First-principles data

We ran r²SCAN on a Ga atom (with a share of the trapped electrons; neighbours O at 1.86, 1.88 and 1.98 Å; nearest metal Ga at 2.38 Å; 1.7 Å from the defect) at an O vacancy holding one H (charge -1; as H on metal; the missing O was bonded to 2 Ga and 2 Zn; nearest metals Ga at 1.4 Å, Ga at 1.7 Å, Ga at 2.1 Å, Ga at 3.0 Å and Ga at 3.6 Å) in amorphous Ga-Zn-O with Ga:Zn = 5:1 (remark: a learned potential made the glass; metals trap two of the electrons, and in HSE06 such forms are almost never as stable as charge +1) and found that its s-electron gain inside the atomic sphere vs. the same atom with no defect is 0.14.
When an In atom (with a share of the trapped electrons; neighbours O at 2.11, 2.16, 2.25 and 2.41 Å; nearest metal In at 2.87 Å; 3.38 Å from the defect) at interstitial H (charge -1; as a hydroxyl; nearest metals Zn at 2.6 Å, In at 2.8 Å, In at 2.9 Å, In at 3.1 Å and In at 3.1 Å) in amorphous multicomponent oxide with In, Ga and Zn cations in a mole ratio of 5:1:3 is calculated with r²SCAN (remark: a learned potential made the glass; metals trap two of the electrons, and in HSE06 such forms are almost never as stable as charge +1; includes a lasting rearrangement of the glass), the s-electron gain inside the atomic sphere vs. the same atom with no defect is 0.10.
When an In atom (with a share of the trapped electrons; neighbours O at 2.00, 2.25 and 2.39 Å; nearest metal In at 2.85 Å; 1.54 Å from the defect) at an O vacancy (charge 0; the missing O was bonded to 2 In, 1 Ga and 1 Zn; nearest metals In at 1.5 Å, In at 1.7 Å, Ga at 2.3 Å, Zn at 2.9 Å and Ga at 3.4 Å) in amorphous In-Ga-Zn oxide (In:Ga:Zn = 3:1:2) is calculated with r²SCAN (remark: a learned potential made the glass; includes a lasting rearrangement of the glass), the s-electron gain inside the atomic sphere vs. the same atom with no defect is 0.19.
We ran r²SCAN on a Ga atom (with a share of the trapped electrons; neighbours O at 1.88, 1.90 and 1.92 Å; nearest metal Ga at 2.65 Å; 3.6 Å from the defect) at an O vacancy holding one H (charge -1; as H on metal; the missing O was bonded to 1 In and 2 Zn; nearest metals Zn at 1.9 Å, In at 2.2 Å, Zn at 2.4 Å, Ga at 3.0 Å and Zn at 3.5 Å) in InGaZnO$_{4}$ (amorphous) (remark: a learned potential made the glass; metals trap two of the electrons, and in HSE06 such forms are almost never as stable as charge +1) and found that its s-electron gain inside the atomic sphere vs. the same atom with no defect is 0.12.